DFT results

(110)-oriented HfTiCN surface in P4/mmm, 9.0 Å film by RPBE -> density of states within about 0.2 eV of the Fermi level 0.256 states/eV per atom
TaSSe in P6_3mc, sheet, 1 layer by DFT (LDA) -> density of states within about 0.2 eV of the Fermi level 0.810 states/eV per atom
TiWC2 in P-6m2 by RPBE -> density of states within about 0.2 eV of the Fermi level 0.365 states/eV per atom, mean Fermi velocity 6.133 10⁵ m/s
(010)-oriented Pt3Sc2Si2 surface in Pbam, 13.0 Å film by optB88-vdW -> density of states within about 0.2 eV of the Fermi level 0.416 states/eV per atom
SnTiS2Se2 in Pm by PBE+rVV10L -> density of states within about 0.2 eV of the Fermi level 0.264 states/eV per atom
(100)-oriented Ni2GeSi surface in Pmn2_1, 10.2 Å film by optB88-vdW -> density of states within about 0.2 eV of the Fermi level 0.399 states/eV per atom
CoPtNi, (001) film, about 13 Å thick ({0001} on the underlying hexagonal axes), with Al for the outermost Pt by DFT-PBE -> density of states within about 0.2 eV of the Fermi level 1.146 states/eV per atom, spin polarisation near the Fermi level -54.82 %, largest spin moment on one atom 1.734 μB
(001)-oriented AlAg surface in I4_1/amd, 10.5 Å film by WC (remark: doubtful) -> density of states within about 0.2 eV of the Fermi level 0.400 states/eV per atom
RuCuAl4 in R-3m by DFT-PBE -> density of states within about 0.2 eV of the Fermi level 0.373 states/eV per atom
(0001)-oriented hcp zirconium surface, 15.4 Å film by PBEsol+SOC -> density of states within about 0.2 eV of the Fermi level 1.302 states/eV per atom
TiSiGe in P2/c, (001) surface, 4.2 Å film by DFT-PBEsol -> density of states within about 0.2 eV of the Fermi level 0.510 states/eV per atom
(110)-oriented B2 FeCo surface in Pm-3m, 8.0 Å film by DFT-PBEsol -> density of states within about 0.2 eV of the Fermi level 0.745 states/eV per atom, spin polarisation near the Fermi level -66.57 %, largest spin moment on one atom 2.805 μB
NiRu, (100) film, about 8 Å thick ({111} on the underlying cubic axes), with Rh for the outermost Ni by DFT-PBEsol -> density of states within about 0.2 eV of the Fermi level 1.429 states/eV per atom
NiFe in R-3m, (11-20) surface, 6.2 Å film by DFT-PBEsol -> density of states within about 0.2 eV of the Fermi level 1.035 states/eV per atom, spin polarisation near the Fermi level -63.13 %, largest spin moment on one atom 2.949 μB
TiTaAl4 in Amm2, (010) surface, 3.9 Å film by r²SCAN+SOC -> density of states within about 0.2 eV of the Fermi level 0.543 states/eV per atom
Pt3Ti, (111) film, about 9 Å thick, with Ir for the outermost Pt by DFT (r2SCAN) -> density of states within about 0.2 eV of the Fermi level 0.767 states/eV per atom